We ran SevenNet-l3i5 (machine-learned potential) on ordered CdS0.2Te0.8 [R3m, rhombohedral] and found that its V/N is 34.3 Å^3/atom.